First-principles data

1. reaction AlH3(N(CH3)3)* → AlH3* + N(CH3)3* on Al/Rh-terminated RhAl(110) precovered with 15.8 Al per nm², supercell area of 1.01 nm²: RPBE//rev-vdW-DF2 (remark: the barrier may be too high, as the path starts above the reactants' lowest state; the surface itself rearranges) energy of the transition state relative to the gas-phase reactant 0.09 eV, energy of the transition state less that on the clean surface, both relative to the gas 1.52 eV
2. wurtzite AlN in P63mc, Li_Al–Zn_Al, charge -1, spin 1, about Cs symmetry, nucleus: Zn with 4 N at 1.98 to 2.04 Å, part of the defect, 3.16 Å from the atom with the most spin: r2SCAN on HSE06 geometries (remark: the isotropic part lacks core polarization) isotropic ⁶⁷Zn hyperfine coupling a -12.6 MHz, axial ⁶⁷Zn hyperfine coupling b (A∥ = a + 2b) -2.34 MHz
3. diamond cubic Si, point defect Si_i, net spin moment: 1 μB for charge +1, 0 μB for charge 0, metastable defect configuration for charge +1: HISS (remark: one charge is never the lowest (negative U); one vibration describes it poorly; such barriers missed their lab check, and real ones can be far lower) Marcus capture barrier (electron capture at charge +1) 0.17 eV, Marcus capture barrier (hole capture at charge 0) 0.02 eV
4. vitreous GeS2, reaction S-S + H2 → S-H + H-S of one molecule with one S-S bond, at one 2.05 Å bond picked for a low transition state and as typical, with the attacked S bonded to 1 S and 1 Ge, and the leaving S to 1 S and 1 Ge at an angle of 100° to the bond: PBE0-D3(BJ) on r2SCAN+rVV10 geometries (remark: not checked against measurements; a learned potential made the glass; includes a lasting rearrangement of the glass) energy of the molecule beside the bond before it reacts (relative to the free gas and the empty glass) 0.15 eV
5. polar orthorhombic (Pca21) ZrO2 with Ce on 6.25% of the cation sites, (001) film at +2% biaxial strain, one quasi-random Zr30Ce2O64 cell, uniform polarization reversal with oxygen crossing the cation planes, through Pbcm: r2SCAN+rVV10 (remark: this method missed its lab check; real films switch at far lower fields) intrinsic coercive field from the path's steepest slope (forward) 13.1 MV/cm, intrinsic coercive field from the path's steepest slope (backward) 13.1 MV/cm
6. a-InGaO (In:Ga = 2:1), O atom (bonded to 4 In; 3.04 Å from the defect) at an O vacancy with one H 4.1 Å away (charge -1; as H on metal; the missing O was bonded to 1 In and 2 Ga; the metals nearest to the vacant site are In at 1.6 Å, In at 1.6 Å, In at 2.9 Å, In at 3.2 Å and Ga at 3.5 Å): r²SCAN (remark: such values missed their lab check; a learned potential made the glass; metals trap two of the electrons, and in HSE06 such forms are almost never as stable as charge +1) quadrupole coupling C_Q of ¹⁷O 3.03 MHz, field-gradient asymmetry η 0.64
7. gas-phase dissociation MgCpCl⁻ → MgCl⁻ + Cp: ωB97M-V//ωB97X-D3(BJ) (remark: not checked against measurements) dissociation energy at 0 K 2.22 eV
8. Si/Ti-terminated C54-TiSi2(131) with one Ti atom at 0.6 Å depth replaced by Pt, lattice parameters a < b < c: r2SCAN+rVV10 on rescaled rev-vdW-DF2 geometries (remark: the same calculation in rev-vdW-DF2 missed its lab check on pure metals) substitution energy (Pt taken from solid Pt, Ti returned to solid Ti) 0.16 eV, segregation energy (from the like site 4.6 Å deep, negative if this site is favored) -0.80 eV
9. NbSi2 in P6222, dissolved Pt, rich limits set by the pure elements or spontaneous vacancies, ignoring other compounds: optB86b-vdW on r2SCAN geometries (remark: the same calculation in r2SCAN missed its lab check; this route is in doubt) equilibrium activation energy of diffusion by Nb vacancies, from its most stable site (Nb-rich) 9.74 eV, equilibrium activation energy of diffusion by Nb vacancies, from its most stable site (Si-rich) 6.42 eV
10. V_Si near the HfO2/Si(001) interface, 8.5 Å into the Si from interface 2, the lower (001) face of Si against HfO2, at a site bonded to 4 Si: r²SCAN (remark: one site in one model; one charge is only metastable; a nearby site is lower; a lower state of another sort isn't counted; the same calculation in HSE06 missed its lab check) transition level above valence band of Si (+2/+1) -0.37 eV, transition level above valence band of Si (-1/-2) 0.83 eV
11. unsaturated Si bond on an Si atom bonded to one Ge, one O and one Si near the interface of HfO2/SiO2 on Si0.5Ge0.5(001) with the in-plane lattice constant of Si, 0.7 Å into the Si0.5Ge0.5 from interface 1, the upper (001) face of Si0.5Ge0.5 against SiO2, total charge 0, reaction: among the atoms of Si• + H2S, a step that breaks Ge-Si, Hf-S and S-H and forms Si-H and Si-S: LC-ωPBE (remark: one path at one site in one model; a more direct path may be much lower; not checked against measurements) energy of the transition state relative to the neutral dangling bond alone and H2S in the gas 1.25 eV
12. SiHCl3/CoSi(100) adsorption system (Co/Si-terminated, 4.3 PF3/nm² preadsorbed), supercell area of 1.17 nm²: optB88-vdW//rev-vdW-DF2 (remark: the same calculation in rev-vdW-DF2 missed its lab check on clean surfaces; an adsorbed state may be short-lived; a pose with a barely broken bond is lower; it may split as it lands; it binds differently on the clean surface) change in adsorption energy from the clean surface (positive if weaker) 0.38 eV